Calculated properties

compound  space group  theory  min. optical phonon freq. at Γ (imag. as negative) [cm-1]
ZrSiC2  P3m1  DFT-LDA  24.81